Calculated properties

According to r2SCAN, cleavage on the (100) plane of Ge (space group Fd-3m) (cut between atomic planes 1.42 Å apart) has a cleavage stress σ at an opening of 1.4 Å (unrelaxed) of 13.4 GPa, a cleavage stress σ at an opening of 1.9 Å (unrelaxed) of 6.80 GPa, a cleavage stress σ at an opening of 2.6 Å (unrelaxed) of 2.52 GPa and a cleavage stress σ at an opening of 3.6 Å (unrelaxed) of 0.58 GPa. At the r2SCAN level, cleavage along the (100) plane of HfO2 (space group P4_2/nmc, tetragonal) (tetragonal phase, cleaved across a 1.79 Å interplanar gap, both faces terminated by mixed Hf and O layers) shows a cleavage stress σ at an opening of 0.15 Å (unrelaxed) of 22.8 GPa, a cleavage stress σ at an opening of 0.3 Å (unrelaxed) of 33.3 GPa, a cleavage stress σ at an opening of 0.45 Å (unrelaxed) of 36.4 GPa, a cleavage stress σ at an opening of 0.6 Å (unrelaxed) of 35.5 GPa, a cleavage stress σ at an opening of 0.8 Å (unrelaxed) of 31.3 GPa and a cleavage stress σ at an opening of 1.05 Å (unrelaxed) of 24.7 GPa. At the r2SCAN level, cleavage along a (001) plane doped with Ni at Mo sites in MoSi2 (space group I4/mmm, tetragonal) (C11b structure with 2.44 Ni atoms per nm² (equivalently 1 per 4 2D primitive cells), neutral cell, separation between planes 1.33 Å apart, both cleavage faces terminated by Si) shows a cleavage stress σ at an opening of 2.2 Å (unrelaxed) of 4.62 GPa. According to r2SCAN, cleavage along a (111) plane doped with Sb at Si sites in CoSi2 (space group Fm-3m, cubic) (fluorite prototype, 2.05 Sb/nm² or 1 per 4 primitive cells in the plane, uncharged cell, cleavage between planes with d = 1.53 Å, Si outermost on both fracture surfaces) has a cleavage stress σ at an opening of 0.25 Å (unrelaxed) of 23.4 GPa, a cleavage stress σ at an opening of 0.45 Å (unrelaxed) of 26.2 GPa, a cleavage stress σ at an opening of 0.65 Å (unrelaxed) of 24.0 GPa, a cleavage stress σ at an opening of 0.9 Å (unrelaxed) of 18.8 GPa, a cleavage stress σ at an opening of 1.4 Å (unrelaxed) of 6.84 GPa and a cleavage stress σ at an opening of 2.2 Å (unrelaxed) of 1.66 GPa. At the r2SCAN level, cleavage along the (110) plane of BaO3Ti (space group P4mm, tetragonal) (tetragonal perovskite, the atoms of one plane shared between both fracture surfaces, O termination on both sides) (remark: in r2SCAN the structure is unstable, or nearly so, even before it's strained; this cut was chosen for its relaxed work, and a flat one may break fewer bonds) shows a cleavage stress σ at an opening of 0.15 Å (unrelaxed) of 16.0 GPa, a cleavage stress σ at an opening of 0.3 Å (unrelaxed) of 24.7 GPa, a cleavage stress σ at an opening of 0.45 Å (unrelaxed) of 28.4 GPa, a cleavage stress σ at an opening of 0.55 Å (unrelaxed) of 28.9 GPa, a cleavage stress σ at an opening of 0.6 Å (unrelaxed) of 28.8 GPa and a cleavage stress σ at an opening of 0.8 Å (unrelaxed) of 26.9 GPa. According to r2SCAN, cleavage along a (111) plane doped with S at Ir sites in Ir (space group Fm-3m, cubic) (S coverage 3.91 atoms nm⁻² or 1 per 4 primitive 1×1 cells, no net cell charge, cleavage through a 2.22 Å interlayer gap) has a cleavage stress σ at an opening of 0.25 Å (unrelaxed) of 28.6 GPa, a cleavage stress σ at an opening of 0.45 Å (unrelaxed) of 32.8 GPa, a cleavage stress σ at an opening of 0.65 Å (unrelaxed) of 30.1 GPa, a cleavage stress σ at an opening of 0.9 Å (unrelaxed) of 23.7 GPa, a cleavage stress σ at an opening of 1.4 Å (unrelaxed) of 12.3 GPa and a cleavage stress σ at an opening of 2.2 Å (unrelaxed) of 3.74 GPa. According to r2SCAN, cleavage on the (110) plane of VN (space group Fm-3m) (cut between atomic planes 1.45 Å apart, with V and N outermost on both sides) (remark: in r2SCAN the structure is unstable, or nearly so, even before it's strained; r2SCAN probably overstates the clean faces' magnetism) has a cleavage stress σ at an opening of 1.05 Å (unrelaxed) of 27.9 GPa, a cleavage stress σ at an opening of 1.4 Å (unrelaxed) of 18.1 GPa, a cleavage stress σ at an opening of 1.9 Å (unrelaxed) of 9.90 GPa, a cleavage stress σ at an opening of 2.6 Å (unrelaxed) of 4.50 GPa and a cleavage stress σ at an opening of 3.6 Å (unrelaxed) of 1.44 GPa. According to r2SCAN, cleavage along the (111) plane of CHf (space group Fm-3m, cubic) (cleaved between atomic layers 1.34 Å apart, one surface Hf-terminated and the other C-terminated) (remark: r2SCAN probably overstates the clean faces' magnetism) has a cleavage stress σ at an opening of 1.05 Å (unrelaxed) of 64.4 GPa, a cleavage stress σ at an opening of 1.4 Å (unrelaxed) of 51.6 GPa, a cleavage stress σ at an opening of 1.9 Å (unrelaxed) of 29.2 GPa, a cleavage stress σ at an opening of 2.6 Å (unrelaxed) of 7.87 GPa and a cleavage stress σ at an opening of 3.6 Å (unrelaxed) of 1.97 GPa. At the r2SCAN+rVV10 level, cleavage along the (10-10) plane of HfS2 (space group P-3m1, trigonal) (1T, fracture plane between atomic planes 1.05 Å apart, S termination on both cleaved faces) shows a cleavage stress σ at an opening of 1.05 Å (unrelaxed) of 11.5 GPa, a cleavage stress σ at an opening of 1.4 Å (unrelaxed) of 7.52 GPa, a cleavage stress σ at an opening of 1.9 Å (unrelaxed) of 3.89 GPa, a cleavage stress σ at an opening of 2.6 Å (unrelaxed) of 1.72 GPa and a cleavage stress σ at an opening of 3.6 Å (unrelaxed) of 0.64 GPa. At the r2SCAN level, cleavage along the (110) plane of O2Ti (space group I4_1/amd, tetragonal) (anatase structure, cut between atomic planes 1.34 Å apart, with Ti and O outermost on both sides) shows a cleavage stress σ at an opening of 0.15 Å (unrelaxed) of 18.8 GPa, a cleavage stress σ at an opening of 0.3 Å (unrelaxed) of 29.0 GPa, a cleavage stress σ at an opening of 0.45 Å (unrelaxed) of 33.1 GPa, a cleavage stress σ at an opening of 0.53 Å (unrelaxed) of 33.5 GPa, a cleavage stress σ at an opening of 0.6 Å (unrelaxed) of 33.2 GPa and a cleavage stress σ at an opening of 0.8 Å (unrelaxed) of 30.2 GPa. According to r2SCAN, cleavage along a (0001) plane doped with Ta at Ru sites in Ru (space group P6_3/mmc, hexagonal) (Ta coverage 5.26 atoms nm⁻² or 1 per 3 primitive 1×1 cells, no net cell charge, cleavage through a 2.13 Å interlayer gap) has a cleavage stress σ at an opening of 0.25 Å (unrelaxed) of 30.2 GPa, a cleavage stress σ at an opening of 0.45 Å (unrelaxed) of 37.4 GPa, a cleavage stress σ at an opening of 0.56 Å (unrelaxed) of 38.1 GPa, a cleavage stress σ at an opening of 0.65 Å (unrelaxed) of 37.7 GPa, a cleavage stress σ at an opening of 0.9 Å (unrelaxed) of 33.4 GPa and a cleavage stress σ at an opening of 1.4 Å (unrelaxed) of 21.3 GPa. At the r2SCAN level, cleavage along the (0001) plane of Ga2O3 (space group R-3c, rhombohedral) (corundum phase, Ga termination on both faces, interlayer spacing 0.60 Å at the cleavage plane) shows a cleavage stress σ at an opening of 0.15 Å (unrelaxed) of 21.7 GPa, a cleavage stress σ at an opening of 0.3 Å (unrelaxed) of 32.3 GPa, a cleavage stress σ at an opening of 0.45 Å (unrelaxed) of 37.9 GPa, a cleavage stress σ at an opening of 0.53 Å (unrelaxed) of 38.4 GPa, a cleavage stress σ at an opening of 0.6 Å (unrelaxed) of 38.1 GPa and a cleavage stress σ at an opening of 0.8 Å (unrelaxed) of 34.6 GPa. According to r2SCAN, cleavage along a (100) plane doped with Ga at Mo sites in Mo (space group Im-3m, cubic) (Ga coverage 2.52 atoms nm⁻² or 1 per 4 primitive 1×1 cells, no net cell charge, cleavage through a 1.58 Å interlayer gap) (remark: r2SCAN probably overstates the clean faces' magnetism) has a cleavage stress σ at an opening of 0.25 Å (unrelaxed) of 28.6 GPa, a cleavage stress σ at an opening of 0.45 Å (unrelaxed) of 37.7 GPa, a cleavage stress σ at an opening of 0.65 Å (unrelaxed) of 39.5 GPa, a cleavage stress σ at an opening of 0.9 Å (unrelaxed) of 36.4 GPa, a cleavage stress σ at an opening of 1.4 Å (unrelaxed) of 25.0 GPa and a cleavage stress σ at an opening of 2.2 Å (unrelaxed) of 11.1 GPa.